DFT results

Compound, Symmetry, Case, Theory, Remark, Electronic density of states near the Fermi level (within about 0.4 eV) [states/eV per atom]
ZrTa3Nb4N8, P3m1, under an applied pressure of 9 GPa, DFT (r2SCAN), -, 0.211
TaNbC2, Cm, on the lattice of TaNbN2, DFT-PBE, -, 0.317
Zr3AlC2, P63/mmc, lattice fixed to that of Ta3AlC2, DFT-PBEsol, -, 0.411
Ti3V2Ge3, P63/mcm, "ε = +1.6% along [0001], all other strain components zero", SCAN, -, 0.684
Ir5Sn7, I4mm, -1.5% [001] uniaxial strain, DFT-PBE, doubtful, 0.370
tellurium (Te), Pm-3m, starting from the Pm-3m structure, r2SCAN+D3(BJ), -, 0.551
LaThRu6B4, P6/mmm, -1% biaxial strain in the (10-10) plane, DFT (LDA), -, 0.714
ReNiP, Pnma, -, DFT-PBEsol, -, 0.590